Simulation summary

CAM-B3LYP run on SnCd2HgSe4 (I-4) (remark: doubtful: it includes the strain energy of another functional's geometry) finished: mixing enthalpy with respect to I-42m SnHg3Se4 and I-42m SnCd3Se4 = 1.604 meV/atom